## hexagonal Tb(OH)3 in P63/m
r²SCAN results
bulk modulus: 84 GPa

## V6CoIr in Pm-3
r²SCAN results
energy of formation: -0.35 eV/atom

## Ag2MgGeSe2S2 in C2
r²SCAN results
shear modulus: 16 GPa
Young's modulus: 43 GPa

## L12 ScPt3(111) surface
BEEF-vdW, on RPBE's structures results
adsorption energy of O by BEEF-vdW: 0.24 eV
adsorption energy of CO by BEEF-vdW: -1.57 eV
adsorption energy of O less that of CO by BEEF-vdW: 1.81 eV

## cementite-type Pd3P(201) surface
r²SCAN results
work function: 4.85 eV

## Li6Zr2O7 in C2/c
r²SCAN results
net moment: 0.00 μB/atom

## CaSnSiO5 in C2/c, (100) surface
DD-RSH-CAM, as a correction to r²SCAN results
electron affinity by DD-RSH-CAM: 1.94 eV
ionisation energy by DD-RSH-CAM at the most stable face: 9.23 eV

## GdUTe6 in Amm2
r²SCAN+rVV10 results
energy of formation: -0.96 eV/atom

## ordered Hg0.75Cd0.25Te in P-43m
r²SCAN+rVV10 results
bulk modulus: 43 GPa

## ZrNbGa in I4/mmm
r²SCAN+rVV10 results
shear modulus: 49 GPa
Young's modulus: 132 GPa

## AgZn2AlTe4 in I-42m
r²SCAN results
energy of formation: -0.50 eV/atom

## ordered K0.5Li0.5Te in I-4m2
HSE results
computed least direct gap: 1.12 eV
computed band gap with spin-orbit coupling: 0.84 eV